DFT results

Q: What does DFT (r2SCAN) give for Hf7Ir2Te2 in Imm2?
A: The magnetic moment is 0.00 μB per atom.

Task: estimate the r2SCAN+rVV10 result for CuGa3As2Te2 in P-4m2.
Answer: magnetic moment 0.00 μB per atom

Q: What does HSEsol give for Tl₂Ge₂O₅ in C2?
A: The magnetic moment is 0.00 μB per atom.

Q: What does DFT (r2SCAN) give for gadolinium iron oxide (Gd₄Fe₃O₁₂) in P1̄ (remark: the magnetic order is undecided)?
A: The magnetic moment is 0.53 μB per atom.

Task: estimate the DFT (r2SCAN) result for SrThCu₂Ge₂N₂ in P4mm.
Answer: magnetic moment 0.00 μB per atom

Q: What does hybrid DFT (HSE06) give for HfW₂O₈ (hafnium tungstate) in P2₁3?
A: The magnetic moment is 0.00 μB per atom.

Q: What does DFT (r2SCAN) give for ordered TiSn₀.₁₂₅Si₁.₈₇₅O₆ in P1?
A: The magnetic moment is 0.00 μB per atom.

Q: What does DFT (r2SCAN) give for ruthenium manganese antimonide (Ru₂MnSb) in Fm3̄m?
A: The magnetic moment is 0.00 μB per atom.

Task: estimate the DFT (r2SCAN) result for the Ti-Ta-Mo compound TiTaMo₂ in Fm3̄m.
Answer: magnetic moment 0.00 μB per atom

Task: estimate the DFT (r2SCAN) result for nickel rhodium oxide (NiRh₃O₈) in Pmmm.
Answer: magnetic moment 0.02 μB per atom

Q: What does DFT (r2SCAN) give for the Ba-La-Cu compound BaLaCu₄ in P6/mmm?
A: The magnetic moment is 0.00 μB per atom.

Q: What does DFT (r2SCAN) give for Mg9Hg8Br18 in P-31m?
A: The magnetic moment is 0.00 μB per atom.

Task: estimate the DFT (r2SCAN) result for YCuZn in Pnma.
Answer: magnetic moment 0.00 μB per atom

Q: What does DFT (PBEsol) give for Rb₁₅Ag₈Tb₈CuCl₄₈ in Fmm2 (remark: 4f moments left out)?
A: The magnetic moment is 0.00 μB per atom.

Q: What does DFT (r2SCAN) give for the Ni-Cu-Ga compound Ni₅Cu₆Ga in P6₃ (remark: the magnetic order is undecided)?
A: The magnetic moment is 0.11 μB per atom.

Q: What does r2SCAN+rVV10 give for AgVO2(OH)2 in C2/c?
A: The magnetic moment is 0.00 μB per atom.

Task: estimate the r2SCAN+rVV10 result for ordered SnSe₁.₅S₀.₅ in C2.
Answer: magnetic moment 0.00 μB per atom

Task: estimate the r2SCAN+rVV10 result for lead magnesium selenide (Pb₂MgSe₃) in P2₁/m.
Answer: magnetic moment 0.00 μB per atom

Q: What does DFT (r2SCAN) give for SrLaSiO₃N in Pnma?
A: The magnetic moment is 0.00 μB per atom.

Task: estimate the DFT (r2SCAN) result for the Co-Pd-Cu compound Co₁₂PdCu₂ in C2/m (remark: the magnetic order is undecided).
Answer: magnetic moment 1.48 μB per atom

Q: What does DFT (r2SCAN) give for Mo3OS5 in Cmc21?
A: The magnetic moment is 0.00 μB per atom.

Task: estimate the r2SCAN+rVV10 result for LiGaS₂ (lithium thiogallate) in I4̄2d.
Answer: magnetic moment 0.00 μB per atom

Task: estimate the r2SCAN+U result for magnesium nickel oxide (MgNi₂O₃) in R3m.
Answer: magnetic moment 0.00 μB per atom

Q: What does DFT (r2SCAN) give for BiRh3O6 in C2/m?
A: The magnetic moment is 0.00 μB per atom.